First-principles data

crystal & case & method & remark & result \\
\hline
zinc-blende GeSi & Si-site Li, optimal growth conditions for doping, Li at -0.6 eV and Si at 0 eV on a chemical-potential scale where the pure elements are 0 & r2SCAN with HSE06 band edges & not checked against measurements & formation energy at the VBM for charge state 0 3.01 eV; formation energy at the VBM for charge state -2 3.98 eV \\
monoclinic ZrO$_2$ & Zr-site Y, charge -1, atom: Zr with 7 O at 2.00 to 2.28 Å, 4.0 Å from the defect & r2SCAN ΔSCF & such values missed their lab check, which had only other elements & Zr 3d binding energy shift with respect to the pristine bulk -0.27 eV; initial-state Zr 3d binding-energy shift with respect to the pristine crystal -0.28 eV; core-hole screening component of the zirconium 3d XPS chemical shift vs. the defect-free crystal 0.01 eV \\